Simulation summary

Calculations on Al1 O4 Ta1 (space group I4₁md) with r2SCAN yield a self-trapped hole (STH) binding energy of 0.43 eV and a self-trapped hole (STH) level above E_v of 1.95 eV.
With r²SCAN+rVV10, we obtain for Se5 Te1 W3 (space group Cmc2₁) a magnetic moment per atom of 0.00 μB/atom.